Relaxed structures from a DFT study of interstitial H near the interface of Al2O3 on Al0.25Ga0.75N(0001)

They can include metastable forms and reference structures, such as a clean host or a free molecule. Learned potentials proposed many of the starting structures, and made any amorphous part.

A periodic cell (Al71Ga56H5N75O79, net moment 1 μB), relaxed in r2SCAN:
286
Lattice="11.4785 0 0 -0.4415 11.47 0 -0.3357 -0.4538 23.5157" pbc="T T T"
N 3.492 0.882 0.019
N 5.579 3.176 0.047
N 2.527 3.995 0.122
N 10.944 4.794 0.125
N 7.84 5.494 0.071
N 0.798 10.077 0.07
N 0.354 1.678 0.201
N 8.722 2.397 0.154
N 4.707 6.288 0.206
N 6.917 8.593 0.188
N 6.534 0.162 0.319
N 1.731 7.075 0.283
N 10.034 7.839 0.333
N 3.946 9.325 0.258
N 9.111 10.92 0.331
Al 5.174 1.457 0.732
Ga 2.181 2.175 0.725
Ga 7.347 3.719 0.693
Ga 10.472 3.003 0.755
Ga 4.32 4.46 0.769
Ga 1.218 5.248 0.809
Ga 9.563 5.998 0.819
Ga 6.535 6.762 0.783
Al 3.482 7.57 0.849
Ga 2.562 10.618 0.762
Ga 10.954 11.332 0.809
Al 8.281 0.718 0.883
Ga 0.349 8.343 0.861
Ga 8.662 9.091 0.904
Al 5.662 9.835 0.864
N 5.167 1.39 2.676
N 2.148 2.165 2.701
N 10.511 2.966 2.708
N 7.394 3.724 2.692
N 4.31 4.487 2.73
N 6.517 6.796 2.739
N 3.392 7.556 2.736
N 2.547 10.665 2.724
N 8.235 0.681 2.762
N 1.235 5.3 2.762
N 9.606 6.011 2.772
N 0.388 8.301 2.8
N 8.719 9.089 2.82
N 5.655 9.89 2.75
N 10.944 11.368 2.752
Al 6.498 0.181 3.343
Al 3.438 0.929 3.338
Ga 5.634 3.191 3.323
Ga 2.543 3.972 3.345
Ga 3.864 9.361 3.35
Ga 0.361 1.695 3.356
Ga 8.73 2.473 3.358
Ga 10.945 4.743 3.384
Ga 7.825 5.499 3.363
Ga 4.747 6.28 3.355
Al 1.678 7.04 3.38
Ga 10.062 7.804 3.388
Ga 6.946 8.577 3.409
Ga 0.804 10.111 3.399
Ga 9.158 10.889 3.395
N 6.518 0.176 5.244
N 3.402 0.893 5.256
N 0.309 1.719 5.315
N 8.781 2.473 5.317
N 5.642 3.211 5.282
N 2.54 3.973 5.299
N 10.924 4.702 5.344
N 7.807 5.542 5.316
N 4.792 6.312 5.313
N 1.662 7.032 5.277
N 10.031 7.836 5.338
N 3.836 9.384 5.302
N 0.823 10.123 5.346
N 9.169 10.836 5.348
N 6.986 8.559 5.36
Ga 8.282 0.677 5.928
Ga 5.172 1.427 5.904
Ga 2.095 2.188 5.946
Ga 7.412 3.73 5.92
Ga 4.317 4.503 5.892
Ga 9.603 6.022 5.923
Al 6.527 6.803 5.912
Ga 3.426 7.578 5.918
Ga 0.344 8.323 5.939
Al 8.731 9.083 5.933
Ga 5.63 9.865 5.917
Al 2.548 10.629 5.927
Ga 11.386 -0.085 5.963
Al 10.502 2.954 5.95
Ga 1.22 5.251 5.953
N 4.269 4.494 7.833
N 6.533 6.805 7.8
N 8.752 9.095 7.829
N 2.567 10.605 7.827
N -0.059 -0.053 7.921
N 8.285 0.704 7.887
N 5.159 1.444 7.855
N 2.057 2.226 7.925
N 10.498 2.902 7.862
N 7.439 3.697 7.874
N 1.251 5.223 7.929
N 9.617 6.01 7.866
N 3.432 7.622 7.871
N 0.347 8.313 7.888
N 5.584 9.873 7.866
Ga 5.628 3.234 8.441
Ga 4.757 6.297 8.415
Ga 6.962 8.616 8.443
Ga 6.501 0.19 8.504
Ga 3.395 0.92 8.513
Al 0.33 1.686 8.544
Al 8.749 2.446 8.466
Al 2.572 3.967 8.48
Ga 10.906 4.717 8.508
Ga 7.84 5.521 8.47
Ga 1.678 7.051 8.509
Ga 10.057 7.791 8.509
Al 3.855 9.376 8.474
Ga 0.808 10.093 8.538
Ga 9.194 10.882 8.502
N 4.767 6.279 10.335
N 8.777 2.464 10.351
N 5.604 3.27 10.378
N 2.654 3.979 10.391
N 7.813 5.535 10.42
N 6.938 8.696 10.377
N 3.855 9.414 10.371
N 9.214 10.882 10.449
N 6.46 0.204 10.467
N 3.368 0.889 10.484
N 0.303 1.681 10.495
N 10.876 4.695 10.48
N 1.693 7.029 10.483
N 10.062 7.758 10.457
N 0.851 10.044 10.503
Ga 7.406 3.713 10.919
Ga 1.236 5.2 10.891
Ga 5.123 1.514 11.032
Al 10.459 2.929 11.047
Al 4.383 4.562 10.986
Ga 6.503 6.862 10.961
Ga 3.495 7.597 10.977
Ga 8.747 9.105 11.003
Al 5.596 9.906 10.991
Ga 8.279 0.682 11.068
Ga 2.084 2.229 11.066
Ga 0.34 8.257 11.147
Al 2.553 10.599 11.115
Ga -0.061 -0.185 11.185
Ga 9.541 6.008 11.177
H 8.31 0.684 12.602
O 4.745 4.767 12.746
O 1.167 4.994 12.722
O 6.599 7.336 12.728
O 5.341 9.9 12.732
O 7.339 3.366 12.753
O 3.873 7.475 12.781
O 9.067 8.958 12.826
O 4.734 2.028 12.852
O 10.408 2.977 12.873
O 2.594 10.786 12.912
O 1.871 2.428 12.986
O 9.008 6.106 13.01
O -0.243 10.721 12.988
O 0.236 7.878 13.05
Al 5.692 3.393 13.625
Al 8.158 7.642 13.558
Al 8.764 2.852 13.749
Al 0.516 3.566 13.669
Al 5.323 8.284 13.698
Al 3.988 6.027 13.805
Al 0.838 6.376 13.786
Al 4.172 10.729 13.831
Al 10.574 9.191 13.95
Al 3.317 2.175 13.988
Al 1.14 11.162 14.186
O 8.685 1.283 14.624
O -0.361 5.351 14.599
O 2.405 6.174 14.658
O 5.541 0.4 14.817
O 4.139 3.556 14.839
Al 9.338 5.703 14.8
O 6.966 8.557 14.756
O 5.103 6.768 14.921
O 4.245 9.302 14.868
O 3.091 0.703 15.001
O 0.43 0.813 15.04
O 9.607 7.603 14.989
O 6.68 2.915 15.088
O 9.029 3.95 15.056
O 0.753 9.66 15.127
O 9.475 10.194 15.118
Al 10.163 0.447 15.255
Al 7.04 1.088 15.437
O 0.868 3.359 15.401
O 7.526 5.852 15.521
Al 8.003 9.544 15.844
Al 6.511 7.232 16.013
Al 7.497 4.14 16.179
Al -0.111 4.742 16.334
Al 4.506 0.76 16.355
Al 2.353 6.36 16.427
O 7.264 11.01 16.409
Al 0.557 1.928 16.541
Al 4.348 3.876 16.582
Al 4.031 9.033 16.559
O 2.514 8.109 16.738
O 10.312 1.279 16.781
O 9.747 5.695 16.818
Al 0.994 9.129 16.779
O 0.736 6.15 16.88
Al 9.654 7.48 16.912
O 6.147 1.342 17.039
O 7.989 8.17 16.983
O 3.822 2.28 17.13
O 5.929 4.433 17.226
O 5.312 7.949 17.223
O 3.266 5.124 17.293
O 10.81 8.792 17.305
O 3.95 10.665 17.299
O -0.204 3.407 17.549
O 8.483 3.706 17.664
Al 7.157 0.29 17.933
O 1.53 1.302 17.945
Al 9.605 2.388 17.943
O 1.569 9.813 18.373
O 8.482 1.109 18.648
Al 9.074 5.252 18.554
Al 3.267 2.238 18.808
O 9.724 7.13 18.864
Al 5.067 7.582 18.944
Al 5.887 4.547 19.048
Al 10.279 9.216 18.982
Al 1.524 -0.068 19.102
O 5.898 10.706 19.09
O 2.102 3.592 19.205
Al 2.921 5.223 19.243
O 8.681 10.026 19.21
Al 4.082 10.569 19.216
O -0.63 10.934 19.203
Al 0.271 3.374 19.34
O 4.647 5.919 19.306
O 3.741 8.73 19.265
O 1.681 6.562 19.357
O 3.399 0.531 19.479
O 10.531 2.083 19.487
O 4.788 3.191 19.528
O 10.636 4.853 19.484
Al 1.946 8.366 19.528
Al 9.839 0.397 19.565
O 7.524 5.125 19.574
Al -0.187 6.576 19.692
Al 7.107 9.604 19.722
O 6.495 8.01 19.806
O 0.12 8.43 19.962
H 1.037 1.43 20.559
O 1.181 11.048 21.039
O 6.711 1.989 21.22
O 0.541 3.579 21.223
O 3.04 5.036 21.173
O 3.989 10.521 21.195
O 9.291 0.526 21.295
O 3.419 2.205 21.444
Al 5.225 2.851 21.418
O 5.787 4.674 21.426
O 2.051 8.548 21.356
O 8.926 3.769 21.477
Al 7.58 5.044 21.513
O 10.805 6.293 21.46
O 7.229 9.675 21.495
Al 3.197 0.373 21.556
O 8.007 6.839 21.608
O 4.821 7.552 21.599
O 10.011 9.187 21.626
Al 0.468 9.467 21.642
Al 10.577 4.478 21.73
Al 8.329 2.037 21.773
Al 2.238 3.553 21.753
Al 6.617 7.992 21.756
Al 4.462 5.808 21.854
Al 3.668 8.913 21.908
Al 9.613 7.455 22.022
Al 8.742 10.392 22.028
H 0.007 1.203 22.695
H 6.226 -0.31 22.809
H 1.363 6.643 22.777

A periodic cell (Al71Ga56H5N75O79, charge -1), relaxed in r2SCAN:
286
Lattice="11.4785 0 0 -0.4415 11.47 0 -0.3357 -0.4538 23.5157" pbc="T T T"
N 3.529 0.883 0.015
N 10.973 4.775 0.025
N 5.615 3.175 0.081
N 2.561 3.978 0.074
N 7.872 5.488 0.092
N 0.822 10.054 0.08
N 0.385 1.66 0.184
N 8.759 2.389 0.181
N 4.729 6.285 0.223
N 6.941 8.582 0.191
N 6.562 0.155 0.327
N 1.758 7.066 0.28
N 10.059 7.827 0.348
N 3.97 9.319 0.259
N 9.133 10.903 0.337
Al 5.204 1.45 0.735
Ga 2.208 2.171 0.699
Ga 10.517 3.013 0.717
Ga 7.389 3.713 0.707
Ga 1.227 5.229 0.738
Ga 2.585 10.616 0.747
Ga 4.333 4.456 0.761
Ga 9.62 5.966 0.782
Ga 6.563 6.752 0.786
Al 3.5 7.565 0.848
Ga 10.981 11.319 0.794
Al 8.312 0.709 0.885
Ga 0.375 8.325 0.861
Ga 8.687 9.074 0.904
Al 5.686 9.828 0.857
N 5.189 1.385 2.682
N 2.171 2.162 2.688
N 10.539 2.964 2.692
N 7.417 3.719 2.705
N 4.327 4.483 2.728
N 1.255 5.292 2.726
N 6.539 6.791 2.746
N 3.412 7.554 2.739
N 2.568 10.664 2.719
N 10.966 11.362 2.747
N 8.258 0.674 2.768
N 9.635 5.999 2.757
N 0.409 8.294 2.805
N 8.739 9.081 2.825
N 5.676 9.886 2.75
Al 6.519 0.177 3.341
Al 3.456 0.927 3.329
Ga 0.383 1.692 3.338
Ga 8.761 2.469 3.345
Ga 5.652 3.189 3.317
Ga 2.556 3.97 3.327
Ga 4.766 6.276 3.348
Ga 3.882 9.359 3.342
Ga 10.974 4.737 3.366
Ga 7.855 5.497 3.353
Al 1.696 7.027 3.364
Ga 10.084 7.791 3.374
Ga 6.965 8.573 3.405
Ga 0.825 10.106 3.389
Ga 9.182 10.883 3.388
N 6.532 0.176 5.244
N 3.415 0.894 5.252
N 0.325 1.718 5.307
N 8.798 2.473 5.312
N 5.655 3.212 5.281
N 2.553 3.973 5.29
N 10.942 4.7 5.336
N 7.825 5.542 5.314
N 4.806 6.311 5.312
N 1.677 7.027 5.269
N 10.046 7.832 5.332
N 3.85 9.385 5.3
N 0.838 10.122 5.341
N 9.185 10.834 5.347
N 7 8.559 5.36
Ga 8.298 0.678 5.92
Ga 5.185 1.428 5.898
Ga 2.108 2.19 5.938
Al 10.518 2.954 5.942
Ga 7.428 3.73 5.91
Ga 4.327 4.504 5.884
Ga 1.233 5.25 5.946
Ga 9.62 6.02 5.915
Al 6.542 6.802 5.906
Ga 3.439 7.578 5.911
Ga 0.359 8.321 5.928
Al 8.747 9.081 5.925
Ga 5.643 9.865 5.912
Al 2.562 10.63 5.921
Ga -0.076 -0.084 5.954
N 4.273 4.498 7.83
N 6.542 6.807 7.797
N 8.764 9.096 7.824
N 2.576 10.611 7.824
N -0.047 -0.049 7.917
N 8.293 0.707 7.883
N 5.164 1.449 7.851
N 2.064 2.232 7.922
N 10.505 2.905 7.857
N 7.446 3.7 7.869
N 1.259 5.228 7.926
N 9.628 6.012 7.862
N 3.44 7.627 7.869
N 0.357 8.317 7.883
N 5.592 9.877 7.863
Ga 5.632 3.24 8.436
Ga 4.765 6.301 8.412
Ga 6.972 8.62 8.436
Ga 6.506 0.197 8.498
Ga 3.399 0.927 8.511
Al 0.336 1.692 8.542
Al 8.755 2.45 8.461
Al 2.577 3.974 8.481
Ga 10.915 4.72 8.506
Ga 7.851 5.524 8.465
Ga 1.685 7.056 8.507
Ga 10.068 7.793 8.507
Al 3.862 9.383 8.471
Ga 0.818 10.096 8.535
Ga 9.204 10.884 8.493
N 8.774 2.471 10.347
N 4.772 6.286 10.333
N 5.599 3.282 10.375
N 2.65 3.992 10.394
N 7.82 5.541 10.416
N 6.944 8.704 10.37
N 3.858 9.427 10.371
N 9.22 10.885 10.437
N 6.456 0.215 10.46
N 3.363 0.903 10.483
N 0.3 1.69 10.493
N 10.879 4.701 10.479
N 1.696 7.04 10.483
N 10.069 7.762 10.457
N 0.859 10.053 10.502
Ga 7.402 3.721 10.915
Ga 1.235 5.213 10.901
Ga 5.118 1.527 11.035
Al 4.379 4.572 10.992
Ga 6.511 6.87 10.955
Ga 3.499 7.607 10.972
Ga 8.754 9.112 11.002
Al 5.602 9.914 10.983
Ga 8.282 0.684 11.057
Ga 2.076 2.244 11.076
Al 10.453 2.937 11.051
Al 2.556 10.615 11.124
Ga -0.058 -0.178 11.181
Ga 9.546 6.013 11.184
Ga 0.344 8.268 11.158
H 8.312 0.658 12.585
O 7.31 3.384 12.747
O 1.146 5.028 12.731
O 6.619 7.34 12.719
O 5.36 9.905 12.725
O 4.702 2.057 12.845
O 4.715 4.78 12.757
O 3.883 7.493 12.772
O 9.076 8.969 12.822
O 10.377 3.005 12.871
O 2.606 10.824 12.923
O 1.84 2.459 12.989
O 9.02 6.111 13.018
O -0.232 10.731 12.976
O 0.239 7.902 13.062
Al 5.662 3.408 13.634
Al 8.177 7.65 13.561
Al 0.47 3.614 13.688
Al 5.345 8.283 13.693
Al 8.728 2.877 13.751
Al 3.971 6.056 13.811
Al 0.813 6.397 13.816
Al 4.184 10.713 13.82
Al 3.283 2.194 13.993
Al 10.579 9.22 13.963
Al 1.55 -0.252 14.206
O 8.613 1.284 14.568
O -0.375 5.343 14.614
O 2.395 6.217 14.662
O 6.973 8.565 14.744
O 5.477 0.428 14.811
Al 9.334 5.712 14.833
O 4.108 3.55 14.862
O 5.114 6.778 14.905
O 4.262 9.295 14.858
O 3.01 0.768 15.044
O 0.341 0.855 14.999
O 9.62 7.621 14.992
O 6.656 2.931 15.081
O 9.006 3.958 15.067
O 0.748 9.722 15.145
O 9.455 10.222 15.106
Al 10.084 0.486 15.244
Al 6.994 1.099 15.427
O 0.841 3.39 15.412
O 7.522 5.862 15.52
Al 7.997 9.555 15.843
Al 6.517 7.244 16.011
Al 7.473 4.149 16.183
Al 4.454 0.785 16.378
Al -0.113 4.759 16.403
Al 2.322 6.422 16.433
O 7.24 11.023 16.383
Al 0.465 1.962 16.491
Al 4.285 3.885 16.605
Al 4.032 9.04 16.552
O 10.195 1.406 16.716
O 2.492 8.167 16.742
O 9.732 5.722 16.841
O 0.695 6.225 16.842
Al 0.997 9.243 16.824
Al 9.683 7.521 16.932
O 6.123 1.342 17.029
O 7.989 8.179 16.967
O 3.823 2.29 17.234
O 5.892 4.447 17.204
O 5.308 7.944 17.215
O 3.23 5.172 17.274
O 10.811 8.872 17.303
O 3.941 10.667 17.275
O -0.171 3.439 17.635
O 8.441 3.744 17.682
Al 7.141 0.292 17.922
O 1.302 1.32 17.91
Al 9.59 2.451 18.005
O 1.582 9.899 18.421
Al 9.044 5.285 18.578
O 8.446 1.119 18.652
O 9.737 7.242 18.85
Al 5.073 7.566 18.941
Al 3.604 2.277 19.013
Al 5.939 4.573 19.018
Al 10.277 9.218 19.011
O 5.883 10.688 19.064
Al 1.48 0.055 19.229
O 2.333 3.538 19.214
Al 2.9 5.251 19.238
O 3.742 8.706 19.244
O 8.659 10.038 19.188
Al 4.063 10.542 19.196
Al 0.643 2.727 19.265
O 4.657 5.893 19.289
O 1.667 6.569 19.317
O -0.648 10.925 19.3
O 3.464 0.537 19.462
O 10.478 2.052 19.502
Al 1.941 8.383 19.528
Al 9.801 0.383 19.572
O 5.06 3.142 19.591
O 10.465 4.934 19.586
O 7.508 5.188 19.586
Al -0.203 6.58 19.697
Al 7.096 9.607 19.721
O 6.502 8.005 19.798
O 0.145 8.442 19.967
H 1.337 1.504 20.218
O 0.603 3.552 21.105
O 1.261 10.95 21.094
O 3.062 5.055 21.168
O 4.012 10.487 21.183
O 9.291 0.502 21.315
O 6.731 1.874 21.328
O 3.528 2.206 21.401
O 2.083 8.454 21.368
Al 3.221 0.351 21.541
Al 5.322 2.839 21.508
O 8.897 3.739 21.467
Al 10.601 4.454 21.456
O 5.819 4.671 21.499
Al 7.605 5.044 21.536
O 10.889 6.332 21.487
O 7.24 9.663 21.495
O 8.041 6.833 21.62
O 4.852 7.535 21.601
O 10.024 9.166 21.633
Al 0.511 9.425 21.642
Al 2.267 3.532 21.678
Al 8.361 2.012 21.798
Al 6.643 7.978 21.751
Al 4.481 5.798 21.87
Al 3.683 8.887 21.902
Al 9.656 7.438 22.035
Al 8.76 10.369 22.03
H 0.05 1.183 22.677
H 6.257 -0.3 22.815
H 1.384 6.657 22.775

A periodic cell (Al71Ga56H5N75O79, charge +1), relaxed in HSE06:
286
Lattice="11.4785 0 0 -0.4415 11.47 0 -0.3357 -0.4538 23.5157" pbc="T T T"
N 3.497 0.889 0.01
N 5.582 3.178 0.04
N 7.877 5.47 0.049
N 2.535 3.996 0.112
N 10.971 4.785 0.12
N 0.805 10.091 0.062
N 0.364 1.678 0.205
N 8.73 2.382 0.192
N 4.727 6.287 0.204
N 6.935 8.584 0.182
N 6.543 0.157 0.323
N 1.748 7.08 0.28
N 10.056 7.838 0.317
N 3.955 9.33 0.251
N 9.121 10.918 0.329
Al 5.18 1.453 0.734
Ga 2.189 2.178 0.732
Ga 7.352 3.714 0.711
Ga 10.492 2.997 0.771
Ga 4.326 4.466 0.772
Ga 1.242 5.257 0.819
Ga 9.591 5.998 0.815
Ga 6.558 6.752 0.774
Al 3.5 7.574 0.85
Ga 2.574 10.623 0.762
Ga 10.964 11.335 0.818
Al 8.285 0.699 0.908
Ga 0.368 8.351 0.856
Ga 8.679 9.082 0.902
Al 5.673 9.827 0.865
N 5.175 1.391 2.673
N 2.158 2.168 2.701
N 10.521 2.967 2.713
N 7.401 3.723 2.693
N 4.319 4.487 2.725
N 6.533 6.791 2.727
N 3.406 7.558 2.733
N 5.666 9.885 2.748
N 2.556 10.667 2.719
N 8.245 0.674 2.775
N 1.246 5.3 2.762
N 9.619 6.009 2.762
N 0.4 8.305 2.793
N 8.732 9.084 2.814
N 10.952 11.368 2.755
Al 6.503 0.176 3.347
Al 3.447 0.928 3.341
Ga 5.639 3.19 3.328
Ga 0.371 1.693 3.363
Ga 8.739 2.47 3.362
Ga 2.555 3.973 3.353
Ga 10.956 4.744 3.389
Ga 7.839 5.5 3.364
Ga 4.761 6.281 3.352
Al 1.69 7.044 3.379
Ga 10.076 7.803 3.388
Ga 6.959 8.572 3.406
Ga 3.873 9.363 3.35
Ga 0.815 10.113 3.402
Ga 9.169 10.882 3.403
N 6.523 0.176 5.244
N 3.408 0.896 5.256
N 0.317 1.72 5.316
N 8.787 2.474 5.316
N 5.648 3.212 5.281
N 2.549 3.974 5.3
N 10.932 4.705 5.343
N 7.816 5.542 5.312
N 4.8 6.312 5.307
N 1.67 7.034 5.275
N 10.041 7.836 5.335
N 3.844 9.385 5.299
N 0.83 10.125 5.344
N 6.993 8.559 5.354
N 9.177 10.836 5.35
Ga 8.289 0.677 5.927
Ga 5.179 1.427 5.904
Ga 2.101 2.191 5.949
Al 10.508 2.956 5.949
Ga 7.418 3.731 5.92
Ga 4.324 4.505 5.893
Ga 9.61 6.024 5.924
Al 6.535 6.804 5.911
Ga 3.435 7.58 5.916
Ga 0.353 8.326 5.939
Al 8.739 9.082 5.933
Ga 5.636 9.866 5.915
Al 2.556 10.63 5.926
Ga -0.084 -0.083 5.966
Ga 1.228 5.253 5.952
N 4.274 4.496 7.833
N 6.536 6.807 7.797
N 8.757 9.099 7.828
N 2.571 10.608 7.826
N -0.052 -0.051 7.922
N 8.288 0.706 7.885
N 5.164 1.446 7.855
N 2.063 2.228 7.925
N 10.502 2.905 7.86
N 7.44 3.701 7.871
N 1.255 5.226 7.927
N 9.622 6.012 7.864
N 3.437 7.623 7.869
N 0.354 8.317 7.887
N 5.589 9.876 7.862
Ga 5.63 3.237 8.44
Ga 4.761 6.299 8.414
Ga 6.965 8.618 8.435
Ga 6.506 0.193 8.501
Ga 3.4 0.922 8.508
Al 0.334 1.691 8.541
Al 8.752 2.45 8.459
Al 2.576 3.971 8.479
Ga 10.911 4.719 8.503
Ga 7.845 5.524 8.464
Ga 1.683 7.053 8.506
Ga 10.062 7.795 8.502
Al 3.86 9.379 8.469
Ga 0.815 10.096 8.536
Ga 9.198 10.888 8.498
N 8.777 2.475 10.343
N 4.77 6.28 10.335
N 5.605 3.275 10.378
N 2.652 3.983 10.392
N 7.813 5.54 10.413
N 10.064 7.764 10.45
N 6.941 8.699 10.37
N 3.855 9.417 10.368
N 9.217 10.889 10.446
N 6.465 0.208 10.466
N 3.371 0.894 10.48
N 0.306 1.686 10.495
N 10.877 4.702 10.475
N 1.694 7.029 10.482
N 0.855 10.049 10.505
Ga 7.406 3.721 10.913
Ga 1.234 5.2 10.889
Ga 5.127 1.517 11.023
Al 10.458 2.936 11.037
Al 4.382 4.565 10.985
Ga 6.506 6.868 10.95
Ga 3.496 7.599 10.966
Ga 8.75 9.111 10.989
Al 5.598 9.908 10.98
Ga 8.285 0.693 11.054
Ga 2.088 2.231 11.056
Ga 0.342 8.26 11.136
Al 2.557 10.607 11.112
Ga -0.058 -0.178 11.176
Ga 9.54 6.015 11.161
H 8.329 0.735 12.597
O 1.146 4.986 12.725
O 6.598 7.344 12.719
O 5.34 9.899 12.724
O 4.741 2.027 12.845
O 7.336 3.38 12.751
O 4.719 4.761 12.758
O 3.868 7.479 12.773
O 9.069 8.968 12.815
O 10.407 2.979 12.869
O 2.599 10.811 12.918
O 1.88 2.42 12.989
O 9.004 6.121 13
O 0.235 7.887 13.045
O -0.243 10.741 12.991
Al 8.154 7.656 13.542
Al 5.686 3.393 13.617
Al 8.758 2.86 13.743
Al 0.523 3.54 13.651
Al 5.32 8.282 13.682
Al 3.978 6.042 13.799
Al 0.831 6.38 13.771
Al 4.179 10.718 13.82
Al 10.574 9.204 13.927
Al 3.332 2.157 13.98
Al 1.139 11.167 14.186
O 8.688 1.297 14.639
O -0.37 5.402 14.616
O 2.393 6.179 14.658
O 6.96 8.563 14.745
O 5.519 0.405 14.813
Al 9.325 5.719 14.777
O 4.148 3.516 14.861
O 5.099 6.777 14.909
O 4.241 9.299 14.861
O 3.067 0.72 15.029
O 9.581 7.612 14.984
O 0.427 0.807 15.065
O 6.689 2.92 15.077
O 9.03 3.965 15.053
O 0.747 9.671 15.128
O 9.47 10.193 15.108
Al 10.159 0.438 15.244
Al 7.024 1.095 15.418
O 0.813 3.353 15.398
O 7.519 5.861 15.526
Al 7.995 9.546 15.824
Al 6.5 7.244 15.994
Al 7.484 4.157 16.163
Al -0.14 4.74 16.31
Al 4.484 0.764 16.353
Al 2.341 6.347 16.427
O 7.255 11.015 16.392
Al 0.54 1.918 16.544
Al 4.016 9.026 16.547
Al 4.345 3.858 16.598
O 2.489 8.105 16.739
O 10.307 1.228 16.801
O 9.741 5.711 16.824
Al 0.985 9.141 16.774
O 0.757 6.066 16.947
Al 9.632 7.492 16.882
O 6.132 1.346 17.023
O 7.979 8.187 16.977
O 3.794 2.27 17.183
O 5.932 4.412 17.237
O 5.302 7.95 17.215
O 3.303 5.148 17.29
O 10.809 8.776 17.302
O 3.944 10.661 17.291
O -0.268 3.38 17.53
O 8.47 3.723 17.652
Al 9.559 2.392 17.842
Al 7.132 0.282 17.905
O 1.367 1.399 18.097
O 1.551 9.841 18.367
Al 9.101 5.271 18.542
O 8.473 1.118 18.618
Al 3.371 2.276 18.902
O 9.73 7.133 18.875
Al 5.064 7.587 18.934
Al 10.274 9.18 18.98
Al 1.498 -0.059 19.123
Al 5.922 4.55 19.055
O 5.892 10.711 19.083
Al 0.375 3.41 19.245
O 2.168 3.634 19.183
Al 2.953 5.267 19.232
O 8.654 10.004 19.184
Al 4.066 10.573 19.201
O -0.669 10.936 19.198
O 4.678 5.92 19.311
O 3.738 8.736 19.252
O 10.684 4.844 19.446
O 1.706 6.586 19.372
Al 9.741 0.274 19.519
O 3.383 0.534 19.45
O 10.454 2.157 19.533
Al 1.946 8.389 19.525
O 4.858 3.185 19.56
O 7.569 5.096 19.592
Al -0.163 6.576 19.674
Al 7.08 9.593 19.72
O 6.492 8 19.802
O 0.125 8.433 19.954
H 9.899 2.634 20.183
O 1.57 -0.33 21.021
O 6.709 1.977 21.249
O 0.564 3.51 21.162
O 3.059 5.041 21.171
O 3.973 10.536 21.176
O 9.267 0.514 21.259
O 2.049 8.608 21.343
O 3.404 2.207 21.389
O 9.011 3.664 21.424
O 5.813 4.681 21.432
O 10.816 6.266 21.44
Al 5.242 2.862 21.458
Al 7.612 5.026 21.514
O 7.234 9.666 21.485
Al 3.177 0.374 21.554
O 8.024 6.828 21.601
O 4.823 7.561 21.596
O 10.014 9.191 21.605
Al 0.476 9.525 21.636
Al 10.642 4.463 21.748
Al 2.252 3.562 21.751
Al 6.628 7.979 21.757
Al 8.292 1.982 21.852
Al 4.48 5.814 21.854
Al 3.672 8.928 21.903
Al 9.634 7.448 22.007
Al 8.741 10.379 22.035
H 0.03 1.195 22.703
H 6.237 -0.315 22.815
H 1.386 6.65 22.777
